* reaction CuI* + Zn* → ZnI* + Cu* on Cu(111): optB88-vdW//rev-vdW-DF2 (remark: this method puts whole depositions too far uphill; an adsorbate has partly split) ΔE_rxn (species adsorbed separately) 0.11 eV
* dissociation of adsorbed N2H4 into NH2NH* and H* on Rh(211) bearing 1.7 hexafluoroacetylacetonate per nm², 1.78 nm² cell, hfac: hexafluoroacetylacetonate: r2SCAN+rVV10//rev-vdW-DF2 (remark: not checked against measurements; the layer rearranges into a higher form than its reference, and a lower one may exist; the layer has a lower arrangement that the search missed; the search may have missed a lower arrangement of the layer; the slab's lower magnetic state isn't used) ΔE_rxn (species adsorbed separately) 0.08 eV
* H-terminated Si(100)-(2×1) (one H per dimer atom), etch step (*Si)2(*SiH)SiH + H2O2(g) → (*Si)(*SiH)SiH(OH) + *Si(OH) (H2O2 breaking the Si-Si back bond; biaxially strained by +2%), 1.23 nm² cell: r2SCAN+rVV10 (remark: not checked against measurements) energy of reaction (infinitely separated reactants to product) -4.34 eV
* H12Si108 model of a-Si:H with 10% H, reaction Si-H + NH3 → Si-NH2 + H2 of one molecule with one Si-H bond, at one 1.5 Å bond picked for a low transition state, with the attacked Si bonded to H at 1.50, Si at 2.32, Si at 2.36 and Si at 2.37 Å, and the leaving H to 1 Si: rev-vdW-DF2 on r2SCAN+rVV10 geometries (remark: the same calculation in r2SCAN+rVV10 missed its lab check on reaction energies; a learned potential made the glass; some cells of the glass have a lower form) energy of reaction (referenced to the free gas and pristine glass, with the byproduct desorbed to the gas phase, negative when favorable) -0.35 eV
* the reaction SiH3I* → SiH2I* + H* on Si-terminated Mo5Si3(110): rev-vdW-DF2 (remark: not checked against measurements) ΔE_rxn (species adsorbed separately) -0.77 eV
* amorphous SiO2 (4.1 F nm⁻²), etch step (*O)SiF3 + CF3(g) → *O• + SiF3(CF3)(g) (CF3• breaking the last Si-O back bond, from the Si side; once the site has reacted with 2 HF), at a site where one Si atom starts bonded to F at 1.56, F at 1.57, F at 1.57, O at 1.60 Å, 1.45 nm² cell: RPBE//r2SCAN+rVV10 (remark: not checked against measurements; one patch of a glass that a learned potential made; one site of one small amorphous model; other bonds change too; the surface is metastable, as it has a lower form) energy change of reaction, separated reactants to products after desorption 2.04 eV, ΔE from separated reactants to adsorbed products, prior to desorption 2.57 eV, product desorption energy -0.53 eV
* the reaction H2* → 2 H* on Ni/Si-terminated NiSi(010) (axes b < a < c): optB88-vdW//rev-vdW-DF2 (remark: not checked against measurements) ΔE_rxn (species adsorbed separately) -0.84 eV
* reaction Ni(cyclo[C(CHCH3)CHCHCHCH])(EtCp)* → Ni(EtCp)* + cyclo[C(CHCH3)CHCHCHCH]* on Al-terminated Ni2Al3(10-11): r2SCAN+rVV10//rev-vdW-DF2 (remark: this method puts whole depositions too far uphill) ΔE_rxn (species adsorbed separately) -1.16 eV
* H-covered InN(0001), reaction SiH2(g) + H* → SiH3* (insertion in a surface bond) at a surface In atom, H on three top atoms in four, 1.30 nm² cell: RPBE//r2SCAN+rVV10 (remark: not checked against measurements; a structure isn't fully relaxed; the path's product lies well above the lowest) E_rxn (product vs. separated reactants) -1.49 eV
* reaction N2H4* + F* → NH2NH* + HF* on Ir(211) precovered with 12.8 F per nm², 1.09 nm² cell: r2SCAN+rVV10//rev-vdW-DF2 (remark: not checked against measurements; the layer rearranges into a higher form than its reference, and a lower one may exist; an adsorbed state may be short-lived) ΔE_rxn (species adsorbed separately) 0.14 eV
* the reaction SiH4* → SiH3* + H* on Si-terminated CoSi2(111) precovered with 2.7 Me-amd per nm², 1.49 nm² cell, Me-amd: N,N'-dimethylacetamidinate: r2SCAN+rVV10//rev-vdW-DF2 (remark: not checked against measurements; the layer rearranges into a lower form than its reference; the layer has a lower arrangement that the search missed) ΔE_rxn (species adsorbed separately) -1.13 eV
* HfF4(100), ligand transfer F* + SiBr4 → Br* + SiFBr3, which hands Br to a top Hf atom (originally bonded to 6 F), 1.52 nm² cell: RPBE//r2SCAN+rVV10 (remark: not checked against measurements; the product has a lower form) energy change of reaction, separated reactants to products after desorption 0.38 eV, product desorption energy -0.31 eV
* the reaction Al(CH3)2* + MoO2I2* → Al(CH3)2I* + MoO2I* on Mo(111): r2SCAN+rVV10//rev-vdW-DF2 (remark: this method puts whole depositions too far uphill; a bond is so stretched that an adsorbate may be little more than its pieces; a pose with a barely broken bond is lower) ΔE_rxn (species adsorbed separately) 0.37 eV
* (10-10) surface of ruthenium carrying 1.1 O per nm² on the terrace, etch step *RuO3 + *O → RuO4(g) (the Ru is an adatom, and takes O from the terrace), 0.92 nm² cell: r2SCAN+rVV10 (remark: not checked against measurements; its electronic state is in doubt; r2SCAN+rVV10's magnetism here may be an artefact) reaction energy with the adsorbed products as the final state 0.08 eV, product desorption energy 7.76 eV
* reaction Al(CH3CH(CH2)CH3)(Cp)* → Al(Cp)* + CH3CH(CH2)CH3* on Al-terminated D023-ZrAl3(110): RPBE//rev-vdW-DF2 (remark: this method puts whole depositions too far uphill) ΔE_rxn (species adsorbed separately) -0.41 eV
* AlF3(a) → AlF2(a) + F(a) on the Pt(111) facet: r2SCAN+rVV10//rev-vdW-DF2 (remark: this method puts whole depositions too far uphill) ΔE_rxn (species adsorbed separately) 1.18 eV
* the reaction Al(C2H5)(acac)* → Al(C2H5)* + acac* on Al-terminated NiAl(100), acac: acetylacetonate: r2SCAN+rVV10//rev-vdW-DF2 (remark: this method puts whole depositions too far uphill) ΔE_rxn (species adsorbed separately) 0.27 eV
* the reaction Rh(CH2CHCH2)(CH2CHCH)* → Rh(CH2CHCH2)* + CH2CHCH* on Al/Rh-terminated RhAl(110) precovered with 11.9 Al per nm², 1.01 nm² cell: rev-vdW-DF2 (remark: this method puts whole depositions too far uphill) ΔE_rxn (species adsorbed separately) -1.29 eV
* elementary step SiH3CH3* → SiH2CH3* + H* on the Si-terminated (110) surface of Mo3Si at a preadsorbed Si coverage of 17.7 nm⁻², 1.35 nm² cell: r2SCAN+rVV10//rev-vdW-DF2 (remark: not checked against measurements; the surface itself rearranges; the layer rearranges into a lower form than its reference; the search may have missed a lower arrangement of the layer) ΔE_rxn (species adsorbed separately) -0.81 eV
* the reaction H2* → 2 H* on Si-terminated PtSi(011) (axes b < a < c) precovered with 6.3 Cl per nm², 1.58 nm² cell: RPBE//rev-vdW-DF2 (remark: not checked against measurements; the surface itself rearranges) ΔE_rxn (species adsorbed separately) 0.22 eV
* hydroxylated α-Al2O3(0001), with 15.3 bridging OH per nm², reaction O-H* + O-SiH2(NEt2)* → (O)2SiH2* + HNEt2 (later ligand exchange; following O-H* + SiH2(NEt2)2 → O-SiH2(NEt2)* + HNEt2; the grafted Si is bonded to one O of the surface), 1.37 nm² cell: ωB97M-V//r2SCAN+rVV10 (remark: not checked against measurements) overall reaction energy to separated products, best site found 0.48 eV
* dissociation of adsorbed Si2H6 into adsorbed SiH3SiH2 and H on the Br-covered, Si-terminated TaSi2(10-12) surface (7.9 Br nm⁻²), 1.53 nm² cell: r2SCAN+rVV10//rev-vdW-DF2 (remark: not checked against measurements; the surface itself rearranges; it may split as it lands; an adsorbed state may be short-lived; the layer has a lower arrangement that the search missed; may include a further rebuilding of the surface) ΔE_rxn (species adsorbed separately) 0.51 eV
* reaction AlH2(N(CH3)3)* → AlH2* + N(CH3)3* on Al/Cu-terminated η2-CuAl(001) (axes b < c < a): rev-vdW-DF2 (remark: this method puts whole depositions too far uphill) ΔE_rxn (species adsorbed separately) 0.00 eV
* HCl* → Cl* + H* on Si-terminated NbSi2(10-12) with 13.7 O/nm² precoverage, 1.53 nm² cell: optB88-vdW//rev-vdW-DF2 (remark: not checked against measurements; the surface itself rearranges; the layer rearranges into a lower form than its reference; an adsorbed state may be short-lived; only a state on top of the layer, and a chemisorbed one may have been missed; the layer has a lower arrangement that the search missed; may include a further rebuilding of the surface) ΔE_rxn (species adsorbed separately) -2.25 eV